Simulation summary

When MgZn₇O₈ (space group R3m, No. 160) (-1% biaxial strain in the (10-10) plane) is calculated with DFT (PBE), the reciprocal of the direction-averaged inverse hole effective mass is 0.515 m_e, the strain energy is 1.538 meV/atom and the mean biaxial stress (tension positive) is -1.833 GPa.

We ran DFT (PBEsol) on Ga2BiSe4 (space group P4/nnc) and found that its reciprocal of the direction-averaged inverse hole effective mass is 0.661 m_e.

We ran DFT (PBEsol) on Ga₂Al₃PAs₄ (space group I4̄m2, No. 119) and found that its reciprocal of the direction-averaged inverse hole effective mass is 0.193 m_e.

When Ga₅AlP₆ (space group Cm, No. 8) is calculated with GLLB-SC, the reciprocal of the direction-averaged inverse hole effective mass is 0.255 m_e.

When h-BN (space group P6₃/mmc, No. 194) (+1% biaxial strain in the (0001) plane) is calculated with GLLB-SC (remark: doubtful), the reciprocal of the direction-averaged inverse hole effective mass is 1.245 m_e.

We ran DFT-LDA on Be₂SnSiN₄ (space group Aem2, No. 39) and found that its reciprocal of the direction-averaged inverse hole effective mass is 0.922 m_e and its configurational energy (I4̄ ordering taken as zero) is 48.83 meV/atom.

When La₂PbS₄ (space group I4̄2d, No. 122) is calculated with DFT (PBE) (remark: doubtful), the reciprocal of the direction-averaged inverse hole effective mass is 0.995 m_e.

We ran DFT (PBE) on GeSnSeTe (space group R3m) (remark: doubtful) and found that its reciprocal of the direction-averaged inverse hole effective mass is 0.166 m_e.

We ran DFT (PBE) on RbLuO₂ (space group R3̄m, No. 166) and found that its reciprocal of the direction-averaged inverse hole effective mass is 0.946 m_e.

When Mg₂Hg₃Te₅ (space group Imm2, No. 44) (+1.5% shear strain between [100] and [010]) is calculated with DFT-LDA, the reciprocal of the direction-averaged inverse hole effective mass is 0.086 m_e.

We ran mBJ on Sr2HfSnO6 (space group C2/m) (at 4 GPa) (remark: doubtful) and found that its reciprocal of the direction-averaged inverse hole effective mass is 2.342 m_e.

We ran rev-vdW-DF2 on Sb₂O₂Te (space group R3m, No. 160) (remark: doubtful) and found that its reciprocal of the direction-averaged inverse hole effective mass is 0.194 m_e.